When W4Mo5 (I4/mmm, No. 139) is calculated with PET-OMAD-S (machine-learned potential), the polycrystalline shear modulus in the Voigt-Reuss-Hill approximation is 105.9 GPa, the modulus of elasticity (Hill average) is 281.8 GPa, the single-crystal elastic constant C11 is 436.7 GPa, the single-crystal elastic constant C12 is 196.0 GPa, the single-crystal elastic constant C13 is 196.2 GPa and the single-crystal elastic constant C33 is 438.4 GPa.
We ran r²SCAN on the In_Hg defect (site 1 of 2) in ordered Hg0.5Zn0.5Te (P2, No. 3) (1 out of 6) and found that its a-axis lattice constant is 6.409 Å, its lattice constant b is 6.383 Å, its unit cell dimension c is 9.988 Å, its average distance from the dopant site to its 4 nearest neighbors is 2.909 Å and its per-atom volume change ΔV/V0 is 1.482 %.
We ran GGA-PBEsol on the (010) surface of ScVO4 (P2/c) (5.2 Å film) and found that its surface energy per unit area is 0.2 J/m².
When the Sn_Sb defect in Ba3Sb2P (P-62m, No. 189) (dopant: Sn, 25%) is calculated with mBEEF, the net magnetic moment of the simulation cell (spin only) is 1 μB and the maximum spin magnetic moment on a single atom is 0.242 μB.
When the In_Si defect in Fe3Si (P6_3/mmc, No. 194) (dopant: In, 16.7%) is calculated with r²SCAN, the density of electronic states g(E) within roughly 0.4 eV on either side of the Fermi level is 0.587 states/eV per atom, the spin polarization around the Fermi energy is -32.32 %, the net magnetic moment of the simulation cell (spin only) is 44.21 μB and the maximum spin magnetic moment on a single atom is 2.576 μB.
When In2BiSbS4 (P2/m, No. 10) is calculated with GGA-PBEsol, the density of electronic states g(E) within roughly 0.4 eV on either side of the Fermi level is 0.164 states/eV per atom and the enthalpy of mixing ΔH_mix from the R-3m end members InBiS2 and InSbS2 is -0.683 meV per atom.
We ran PBEsol+DMFT on a (100) slab of KMnTe2 (I-4m2, No. 119) (6.4 Å thin film) and found that its largest paramagnetic-state d-shell local moment at long times is 4.262 μB and its largest instantaneous d-shell magnetic moment is 4.319 μB.
We ran GGA-PBEsol on the Ca_La defect (next to 8 La, 2 Ru and 2 Sn) in La4RuSn (C2/c, No. 15) (1 out of 16) (remark: doubtful: the cells may differ in a second way, such as a distortion that only some of them made, so their differences needn't come from the stated change) and found that its density of electronic states g(E) within roughly 0.4 eV on either side of the Fermi level is 0.985 states/eV per atom.
When MnRhCoZn (F-43m, No. 216) is calculated with LDA, the calculated band-gap energy is 0.0 eV.
When the neutral Al_Mo defect in MoIr5Al4 (P4/mmm, No. 123) (40-atom supercell, elemental reference states) is calculated with r²SCAN+SOC (remark: doubtful: it includes the strain energy of another functional's geometry), the formation energy is -0.1 eV.
When Th2Fe17H3 (R-3m, No. 166) is calculated with MS-PBEl, the density of electronic states g(E) within roughly 0.4 eV on either side of the Fermi level is 0.812 states/eV per atom, the spin polarization around the Fermi energy is -28.47 % and the maximum spin magnetic moment on a single atom is 2.620 μB.
We ran HSEsol on a (10-10) slab of Zr2V3Pt (P6_3/mmc, No. 194) (13.2 Å thin film) (remark: doubtful: it includes the strain energy of another functional's geometry) and found that its surface energy per unit area is 2.6 J/m².
When Sr3Mg2Au3Sn (Amm2) is calculated with PET-OMAD-S (machine-learned potential), the lowest Γ-point phonon frequency excluding acoustic modes (imaginary reported as negative) is 47.46 cm^-1.
We ran BEEF-vdW on the Os_Fe defect in ScMnFe4 (F-43m, No. 216) (1 out of 16) (remark: doubtful: it includes the strain energy of another functional's geometry) and found that its ΔE_sub is -0.4 eV.
When the Se_C defect (6-fold site) in Al6C3N2 (R-3m, No. 166) (1 out of 12) is calculated with HSE06 (remark: doubtful), the net magnetic moment of the simulation cell (spin only) is 0.000 μB.
We ran r²SCAN on the As_Se defect (next to 4 Mg) in Mg2HgZn2Se5 (I-4m2, No. 119) (1 out of 25) and found that its ΔE_sub is 3.2 eV.